Calculated properties

r²SCAN predicts that Pd8TaIn7 (I4mm) (close pair) has a shortest distance between the two Ta atoms of 3.267 Å.
r2SCAN+D3(BJ) predicts that trigonal Ga8TaTe7 (P-3m1) (far pair) has a shortest distance between the two Ta atoms of 4.697 Å.